| Formula | Space group | System | Theory | Remark | Result |
|---|---|---|---|---|---|
| reaction Al(CH3CH(CH2)CH3)I2* → Al(CH3CH(CH2)CH3)I* + I* on Al/Cu-terminated θ-CuAl2(101) | - | - | optB88-vdW//rev-vdW-DF2 | the same calculation in rev-vdW-DF2 missed its lab check | activation barrier from the adsorbed reactant 0.01 eV; energy of the transition state relative to the gas-phase reactant -1.98 eV |
| dissociation of adsorbed H2 into 2 H adatoms on Mo(110) with N(CH3)2 preadsorbed at 4.5 nm⁻² | - | in-plane cell area 1.12 nm² | harmonic transition-state theory on rev-vdW-DF2 | this method missed its lab check on clean surfaces' barriers; the layer rearranges into a higher form than its reference, and a lower one may exist; any barrier to entering the layer is left out; no saddle, as the path falls straight to the products | log10 of the reaction probability per collision from the gas (300 °C, if the layer doesn't block it) -1.1 |
| hydroxylated monoclinic HfO2(-111) surface (terminal OH 2.3 nm⁻², bridging OH 2.3 nm⁻²) after OH-to-F substitution of 3.1 nm⁻² | - | recoil ejection of Hf from the surface, outward normal kick, Hf site with 6 Hf-O and 1 Hf-F bonds to the surface, 2.01 Å down from the uppermost atom, 1.31 nm² surface cell at 0 K | PBEsol on r2SCAN geometries | not checked against measurements | frozen-atom removal energy (to take neutral Hf far away with every atom frozen) 25.30 eV |
| amorphous In2O3 | - | O atom (bonded to 3 In; 2.80 Å from the defect) at interstitial H (charge -1; as a hydroxyl; nearest metals In at 2.6 Å, In at 2.7 Å, In at 2.7 Å, In at 2.9 Å and In at 3.5 Å) | HSE06 on r2SCAN geometries | such values missed their lab check; a learned potential made the glass; it may ionize in a larger cell; metals trap two of the electrons, and in HSE06 such forms are almost never as stable as charge +1; includes a lasting rearrangement of the glass | quadrupole coupling C_Q of ¹⁷O -4.62 MHz |
| amorphous InGaZnO4 | - | Zn atom (bonded to 4 O; 2.23 Å from the defect) at an O vacancy with one H 4.2 Å away (charge -1; as H on metal; the missing O was bonded to 2 In, 1 Ga and 1 Zn; the metals nearest to the vacant site are In at 1.6 Å, In at 2.0 Å, Zn at 2.2 Å, Ga at 3.3 Å and Ga at 3.4 Å) | HSE06 on r2SCAN geometries | such values missed their lab check; a learned potential made the glass; metals trap two of the electrons, and in HSE06 such forms are almost never as stable as charge +1; the sign means little, as η is near 1 | quadrupole coupling C_Q of ⁶⁷Zn 30.9 MHz |
| hydroxylated α-cristobalite SiO2(101) (single silanols, 4.9 OH/nm²) | - | band of the O-H stretch of weakly hydrogen-bonded OH bonded to Ga and Si (one mode per cell) at the reacting site before the step Ga-O-H* + HfCl4 → Ga-O-HfCl3* + HCl (earlier: GaMe3 binds at O-H and loses Me as CH4, then H2O replaces the grafted group's Me with OH, releasing CH4 (twice)), in-plane cell area of 1.6 nm² | r2SCAN+rVV10 | - | mean length of the stretching bonds 0.973 Å; Cartesian force constant between the bond's two atoms (along the bond) 45.3 eV/Å²; hydrogen-bond length from H to O 2.49 Å |
| fluorinated β-Ga2O3(010) with 11.6×10¹⁴ F/cm² | - | ligand transfer F* + SiBr(CH3)3 → Br* + SiF(CH3)3, which hands Br to a top Ga atom (originally bonded to 3 F and 2 O), surface area of 1.37 nm² per cell | HSE06-D3(BJ)//r2SCAN+rVV10 | not checked against measurements; the surface is metastable, as it has a lower form | adsorption energy before reaction (negative if bound) -1.04 eV; reaction energy (from the separated reactants to the adsorbed products, before desorption) -1.45 eV; reaction energy (from the separated reactants to the separated products, in the surface's lowest form found) -1.09 eV |
| Ta2AlC | P6_3/mmc, no. 194 | vacancy-assisted vanadium migration, substitutional on the Al site, paired with V_Al | DFT-r2SCAN | - | magnetic moment of V (at the transition state) 1.81 μB; relaxation volume (at the transition state) 1.2 Å³; shortest V-Ta distance (at the transition state) 2.58 Å; shortest V-Al distance (at the transition state) 2.59 Å |